| Formula | Space group | Theory | Result | measured |
|---|---|---|---|---|
| AlB2 (aluminum diboride) | P6/mmm | r²SCAN | crystal density 3.18 g/cc; crystal binding energy relative to isolated atoms 5.37 eV/atom; D(E_F) 0.116 per eV per atom | density 3.17 g/cm³ (hexagonal, X-ray) |
| Rb2SCl4 | I4/mmm | diffusion Monte Carlo on cohesion (with LDA's fixed nodes, against r2SCAN+rVV10) | DMC correction to the cohesive energy -0.13 eV/atom | - |